With PBEsol0+SOC, we obtain for Sr$_{2}$SnS$_{3}$Se (space group Ama2, No. 40) a theoretical lowest direct band-gap energy E$_{dir}$ of 3.976 eV.
Calculations on cubic perovskite cesium calcium bromide (space group Pm$\bar{3}$m, No. 221) (+0.5% axial strain in the [001] direction) with r2SCAN+D3(BJ) yield a theoretical lowest direct band-gap energy E$_{dir}$ of 5.505 eV.
Calculations on Ca$_{3}$SnF$_{2}$ (space group Cmcm, No. 63) (under biaxial strain of +1.6% in the (001) plane) with PBE0+SOC yield a theoretical lowest direct band-gap energy E$_{dir}$ of 2.092 eV.
With rSCAN, we obtain for Cs2Cd2SSe2 (space group C2/m) (+2% biaxial strain in the (100) plane, other dimensions held) a theoretical lowest direct band-gap energy E$_{dir}$ of 1.729 eV.